| crystal | case | functional | remark | result |
|---|---|---|---|---|
| Hf(OEt)4 adsorbed on dried amorphous SiO2, with strained, exposed Si and 1.4 free OH per nm² | coverage 0.34 per nm², intact | RPBE-D3//r2SCAN+rVV10 | the same calculation in r2SCAN+rVV10 missed its lab check; one small patch, and a learned potential made the glass; counts from the monomer, though the vapour can be largely dimers; the surface is metastable, as it has a lower form; at best metastable, as a reacted form is lower in r2SCAN+rVV10 | adsorption energy (negative if bound) -2.75 eV |
| SiHMe3 adsorbed on bare W(110) | coverage 0.88 per nm², intact | vdW-DF2 | the same calculation in r2SCAN+rVV10 missed its lab check; at best metastable, as a reacted form is lower in r2SCAN+rVV10 | adsorption energy (negative if bound) -0.33 eV |
| EtOH adsorbed on bare NiAl(110) | coverage 1.08 per nm², intact | rev-vdW-DF2 | the same calculation in r2SCAN+rVV10 missed its lab check | adsorption energy (negative if bound) -0.78 eV |
| cyclo[C(CCH)CHCHCHCHCH] adsorbed on Mo(110) | - | r2SCAN+rVV10//rev-vdW-DF2 | the same calculation in rev-vdW-DF2 missed its lab check | adsorption energy (negative if bound) -6.12 eV; formation energy (against CH4(g) and H2(g)) 6.20 eV |
| RuF4 adsorbed on Ru(0001) | - | RPBE//rev-vdW-DF2 | the same calculation in rev-vdW-DF2 missed its lab check; some starts fell apart, so it may be short-lived | adsorption energy (negative if bound) -2.42 eV; formation energy (against Ru(s), HF(g) and H2(g)) 1.15 eV |
| adsorbed NH2 on a fluorinated wz-ZnO (10-10) surface carrying 11.9 F atoms per nm² | coverage 0.75 per nm², intact | r2SCAN+rVV10 | not checked against measurements; the gap nearly closes, so it's sensitive to the cell and method; the surface is metastable, as it has a lower form; a bond of the surface opens | adsorption energy (negative if bound) -1.14 eV |
| iPrOH adsorbed on Si(100)-(2×1), with one OH and one H on each dimer, and every OH on the same side of the row | coverage 0.85 per nm², intact | ωB97M-V//r2SCAN+rVV10 | not checked against measurements | adsorption energy (negative if bound) -0.83 eV |
| SiH2(NEt2)2 adsorbed on bare cubic TaN(100), distorted | coverage 0.65 per nm², intact | rev-vdW-DF2 | the same calculation in r2SCAN+rVV10 missed its lab check; the thin slab distorts; the surface is metastable, as it has a lower form | adsorption energy (negative if bound) -2.59 eV |
| SiF4 adsorbed on Si-terminated C49-TiSi2(021) (axes a < c < b) | - | rev-vdW-DF2 | this method missed its lab check | adsorption energy (negative if bound) -0.19 eV; formation energy (against HF(g), SiH4(g) and H2(g)) -5.34 eV |
| CF4 adsorbed on hydroxylated monoclinic HfO2(-111), with 2.3 terminal OH and 2.3 bridging OH per nm² | coverage 0.76 per nm², intact | HSE06-D3//r2SCAN+rVV10 | not checked against measurements | adsorption energy (negative if bound) -0.27 eV |
| CH3F adsorbed on a bare RuAl(110) slab | coverage 1.00 per nm², intact | r2SCAN+rVV10 | this method missed its lab check | adsorption energy (negative if bound) -0.39 eV |
| CO2 on Si-terminated CoSi2(111) with a preadsorbed CO density of 3.6 × 10¹⁴ cm⁻² | 1.12 nm² cell | RPBE//rev-vdW-DF2 | the same calculation in rev-vdW-DF2 missed its lab check on clean surfaces | adsorption energy (negative if bound) 0.05 eV; change in adsorption energy from the clean surface (positive if weaker) -0.03 eV |